{"formula": "an O vacancy in amorphous InGaZnO4 of low density (4.75 g/cm³)", "xc": "r2SCAN", "remark": "a learned potential made the glass; probably too shallow; leaves out levels buried in the valence band", "σ_sites of the occupied KS defect level, charge 0 [eV]": 0.34}